Calculated properties

DD-PBE0 on HSE06 geometries predicts that P on O's site in α-quartz SiO2 (P3221) (charge +1, spin 1, about C1 symmetry, nucleus: O with 2 Si at 1.62 to 1.63 Å, 2.87 Å from the atom with the most spin) (remark: the ground state is unsure) has an isotropic ¹⁷O hyperfine constant A_iso of -17.4 MHz, a ¹⁷O anisotropic hfi parameter (A∥ − a)/2 of -3.70 MHz, an eQV_zz/h at the ¹⁷O nucleus of -5.05 MHz and a local spin population from Voronoi analysis of 0.055 electrons. hybrid DFT (HSE06) gives B on Hf's site in monoclinic HfO2 (P21/c) (charge +1, spin 1, about C1 symmetry, nucleus: O with 3 Hf at 2.21 to 2.28 Å and 2 O at 2.51 to 2.53 Å, with the most spin) (remark: a lower, rearranged state exists) an isotropic ¹⁷O hyperfine constant A_iso of -24.7 MHz, a ¹⁷O anisotropic hfi parameter (A∥ − a)/2 of -62.7 MHz, an eQV_zz/h at the ¹⁷O nucleus of -14.4 MHz, a quadrupolar asymmetry parameter η_Q of 0.07, a local spin population from Voronoi analysis of 0.848 electrons and a local s-channel spin population (PAW-sphere projection) of 0.012 electrons.